Calculations on CaPb2Te3 (P-3m1) with SOGGA yield an average electron effective mass of 0.16 mₑ.

Calculations on Ti₂PdS₆ (#2) with optB88-vdW yield an average electron effective mass of 0.31 mₑ.

Calculations on Ca₃Hf₂SnN₆ (#12) with DFT (r2SCAN) yield an average electron effective mass of 0.40 mₑ.

With DFT (LDA), we obtain for a 2D sheet of ScSbSe₂Te (#8) (1 layer) an average electron effective mass of 0.34 mₑ.

Calculations on K2PtTeSe (C2/m) with DFT (r2SCAN) (remark: doubtful) yield an average electron effective mass of 0.45 mₑ.

With hybrid DFT (HSE06), we obtain for CaGa₂P₂O₇ (#155) an average electron effective mass of 1.01 mₑ.

Calculations on CdZn₂S₂Te (#156) with SG4 (remark: doubtful: the gap is so narrow that the bands may be inverted) yield an average electron effective mass of 0.09 mₑ.

Calculations on Ba4Sr4Cu3AgSb4 (P-43m) with r²SCAN+rVV10 (remark: doubtful: the gap is so narrow that the bands may be inverted) yield an average electron effective mass of 0.17 mₑ.